Simulation summary

Formula; Space group; System; observed; Method; θD^el [K]
TiO2; P4_2/mnm, No. 136; in the unit cell of SnO2; unstrained TiO2 (rutile, P42/mnm): Debye temperature 760 K; DFT-PBEsol; 642.2